First-principles data

Cd2Mn3O8 (C2/m), (100) surface | r²SCAN+U | surface energy 0.97 J/m²
CsGdCdTe3 (Cmcm, orthorhombic) | r²SCAN+rVV10 | largest atomic moment 7.03 μB | magnetisation 0.00 T | lead of parallel spins over the best other order -1 meV per magnetic atom
Ca3UO6 (R-3, rhombohedral) | HSE06 with spin-orbit coupling | density-of-states mass of the n side's electrons 29.2 mₑ | calculated excess of its least direct gap over that gap 0.00 eV
Ta3Zn3N(111) (Fd-3m, cubic) | r2SCAN | surface energy 2.20 J/m²
Ti3S (Cmcm, orthorhombic) | r2SCAN | formation energy -0.92 eV per atom
MgTi4O9 (C2/m) | Boltzmann equation in r²SCAN | share of the lattice thermal conductivity that is tunnelling between modes at 300 K by the Boltzmann equation in r2SCAN 36.97 % | mean width of the phonons, as a share of their frequency, at 300 K by the Boltzmann equation in r2SCAN 6.09 % | mean lattice thermal conductivity in r2SCAN at 300 K 3.44 W/(m K)
CuCd2AlTe4 (I-42m) | r²SCAN+rVV10 | net magnetic moment 0.00 μB per atom
In2Ge2O7 (Fd-3m) | r2SCAN | shear modulus 98 GPa | Young's modulus 257 GPa
Rb2TiCl4F2 (C2/m, monoclinic) | r²SCANh | formation energy -2.60 eV per atom
Ho2O2Se(01-11) (P-3m1, trigonal) | r²SCAN+rVV10 | surface energy 0.93 J/m²
B20 CrSi | PBEsol | formation energy -0.37 eV per atom [measured: formation enthalpy = -53.3 kJ/mol (298 K, Knudsen effusion mass spectrometry)]
alpha-Sb2Te3(0001) | r²SCAN+D4 | ionization potential 5.12 eV
AgAlBr4 (P-42c, tetragonal) | r2SCAN | net magnetic moment 0.00 μB per atom
rocksalt InTe | the Boltzmann equation for a metal (r²SCAN, scaled by Ziman's formula, with PBEsol's spin-orbit correction) | phonon-limited resistivity at 77 K by Ziman's formula in r2SCAN, with any correction for spin-orbit coupling 5.45 μΩ cm
MgGeAs2 (I-42d, tetragonal) | an optimally tuned hybrid (PBE-based) | tuned share of exact exchange at short range 26.5 % | spread of the Wannier function that it's tuned on 3.26 Å²
orthorhombic SrSnO3 (Pnma, orthorhombic), temperature: 300, carriers: electrons, doping: 19 | r2SCAN | ratio of the best axis's peak power factor with electrons at 300 K by AMSET to the worst axis's at that doping 1.1 | peak figure of merit with electrons at 300 K for an assumed lattice 0.08 | electrons' deformation potential 8.8 eV | electronic permittivity, as AMSET was given it 4.0 | static permittivity, as AMSET was given it 15.9
In3GeO6 (Cmc21, orthorhombic) | r2SCAN | volume 13.0 Å³ per atom
HfTi2P (Cmcm) | r2SCAN | phonon-limited resistivity at 300 K along the best direction in r2SCAN 25.66 μΩ cm
CuGaI4 (P-42c, tetragonal) | r²SCAN+rVV10 | net magnetic moment 0.00 μB per atom
Zr2Sb(001) (I4/mmm, tetragonal) | r2SCAN | work function 3.26 eV
LiNi2H3P4O14 (Cc, monoclinic) | r²SCAN+U | largest longitudinal piezoelectric strain coefficient 4.9 pC/N | largest longitudinal piezoelectric stress coefficient 0.63 C/m² | largest transverse coefficient e31,f of a clamped film 0.20 C/m² | hydrostatic piezoelectric coefficient 4.5 pC/N | largest piezoelectric shear coefficient 4.7 pC/N
Cu2B2SeS3 (C2, monoclinic) | r²SCAN+rVV10 | shear modulus 65 GPa | Young's modulus 164 GPa
Hf4GaN2 (Cmcm, orthorhombic) | r²SCAN, with independent particles | film's extinction coefficient k at 365 nm 2.39 | film's refractive index n at 365 nm 2.51
Ga5As3S3(13-3) (Cm, monoclinic) | r²SCAN+rVV10 | surface energy 0.83 J/m²
CdAlSbTe (R3m, rhombohedral) | HSE06+D3 | calculated least direct gap 2.01 eV | calculated band gap with spin-orbit coupling 1.75 eV | density 5.30 g/cm³ | energy above competing phases 17 meV/atom
Pt7In (Fm-3m, cubic) | linear response in r²SCAN | electron-phonon coupling λ 0.46
clinoenstatite-type MgGeO3 | r²SCAN+U | bulk modulus 128 GPa [measured: bulk modulus = 127 GPa (high-clinoenstatite, powder, 298 K, Birch-Murnaghan fit with K' fixed at 4, high-pressure XRD)]
Cs3KS4 (Pmm2) | HSE06 | calculated least direct gap 2.89 eV
SrTa4O11 (P6322, hexagonal) | HSE06 | calculated least direct gap 5.24 eV | calculated band gap with spin-orbit coupling 4.91 eV
Sr3Zn8 (Immm, orthorhombic) | r2SCAN | density 5.20 g/cm³ | energy above competing phases 6 meV/atom | cohesive energy 1.80 eV/atom | states at Fermi level 0.61 per eV per atom
MnFe3Al4 (I4/mmm, tetragonal), double counting: fixed, bands: r2scan, kelvin: 600 | r²SCAN+DMFT at 600 K with a fixed double counting, paramagnetic, with an assumed rate for phonons | resistivity at 600 K by DMFT 62 μΩ cm | paramagnet's Seebeck coefficient at 600 K by DMFT -3 μV/K
Bi3AlS6 (Cmc21, orthorhombic) | Boltzmann equation in r²SCAN+rVV10 | share of the lattice thermal conductivity that is tunnelling between modes at 300 K by the Boltzmann equation in r2SCAN 47.90 % | ratio of the best direction's lattice thermal conductivity to the worst's at 300 K by the Boltzmann equation in r2SCAN 1.47 | lattice thermal conductivity in its worst direction at 300 K by the Boltzmann equation in r2SCAN 0.51 W/(m K) | mean width of the phonons, as a share of their frequency, at 300 K by the Boltzmann equation in r2SCAN 6.53 % | mean lattice thermal conductivity at 300 K by the Boltzmann equation in r2SCAN 0.63 W/(m K)